First-principles data

Q: What does r2SCAN+rVV10 give for HgGa2Br6 in No. 15?
A: The ΔH_f is -0.76 eV per atom.

Task: estimate the r2SCAN+rVV10 result for K10Po4Se in No. 87.
Answer: ΔH_f -1.10 eV per atom